formula  system  method  remark  binding energy, positive = bound, referenced to 2 separate F interstitial atoms 7.0 Å into the amorphous InGaZn$_4$O$_7$, at E$_F$ = E$_C$(a-InGaZn$_4$O$_7$) [eV]
defect complex V_O + 2 F near the heterointerface of an amorphous Al$_2$O$_3$ film on amorphous InGaZn$_4$O$_7$  2.2 Å into the amorphous InGaZn4O7 from interface 1  hybrid DFT (HSE06)  one site in one model; not checked against measurements  0.70